DFT results

crystal, space group, system, theory, electronic density of states near the Fermi level (within about 0.4 eV) [states/eV per atom]
Cu3Zn3OS5, "P3m1, trigonal", under 2 GPa pressure, r2SCAN+D3(BJ), 0.214